Simulation summary

Cd3AsI2Cl in #6 | DFT-HSE06 | calculated band-gap energy 1.72 eV
Ti3Co2P6TeO24 in #146 | DFT-HSE06 | calculated band-gap energy 1.72 eV